Computed values

formula  system  theory  remark  result
a-Al₂O₃-coated a-InGa₃Zn₂O₈  O atom (bonded to 2 Ga at 1.85 Å and 1 Zn at 1.92 Å; 2.8 Å from the defect's centre; 1.4 Å into the amorphous InGa3Zn2O8 from the interface) at interstitial O (charge -2; 0.8 Å into the amorphous InGa3Zn2O8 from the interface) in a stack  HSE06 ΔSCF  atoms' shifts narrowly missed their lab check; one small model of the interface; includes a wider rearrangement of the stack; atoms move off their sites  core-level O 1s binding-energy shift (relative to the same atom without the defect) -0.49 eV
monoclinic hafnium(IV) oxide  La replacing Hf neighboring Zr replacing Hf (LaHf–ZrHf), charge +1, spin 1, about C1 symmetry, nucleus: Hf with 7 O at 2.02 to 2.45 Å, 5.06 Å from the atom with the most spin  PBEsol on HSE06 geometries  -  net spin on the atom (in its Voronoi cell) -0.009 electrons